Simulation summary

Within B3LYP-D4/C-PCM with 12 explicit outer waters, Zr(H$_{3}$SiO$_{4}$)(OH)(H$_{2}$O)$_{6}$²⁺ (aq) (dodecahedral, singlet, ligand bound by 1 O, protonated at O ×3; ligand, in any protonation state: silicate) is found to have a mean zirconium–ligand oxygen bond length of 2.001 Å, a mean bond length ⟨Zr–OH⟩ of 2.099 Å, a Zr–water bond distance (avg.) of 2.307 Å, a number of solute–outer water hydrogen bonds with the solute as donor of 13 and a total number of HBs accepted from the outer solvating waters of 2.